Al2In2P3As (Amm2) was studied in GGA-PBEsol, where its directionally averaged hole effective mass (harmonic mean) equals 0.221 m₀ and its highest Γ-point phonon frequency of the simulation cell equals 410.0 cm⁻¹. Within r²SCAN, germanium incorporated on the arsenic sublattice (Ge_As) in Al2AsSb (P-4m2) (1/8 substitution) (remark: doubtful: it includes the strain energy of another functional's geometry) is found to have an energy of substitution of 1.7 eV. Within r2SCAN+D3(BJ), a two-dimensional structure of Hf4S5Se3 (Cm) (2-layer slab) is found to have an energy of cleavage of 0.3 J/m2. Within rev-vdW-DF2, ZnCd2Te3(11-20) (P3m1) (6.9 Å thick) is found to have an IP of 5.5 eV.